Within a mean-field microkinetic model on rev-vdW-DF2 (worse than guessing on published processes), thermal ALD of Rh on Rh(111) using CpRh(C2H4)2 followed by NH3 (doses: 10 Pa for 2 s then 100 Pa for 10 s, with 5 s purges) (remark: this model missed its lab check; the model has no sink for the precursor's carbon, so any that stays limits growth; no growth of Rh, with solid C favoured; that may be false, as this functional puts deposition too far uphill) is found to have a net Rh growth per cycle (100 °C) of 0.00 atoms/nm², a net Rh growth per cycle (200 °C) of 0.00 atoms/nm² and a net Rh growth per cycle (300 °C) of 0.00 atoms/nm².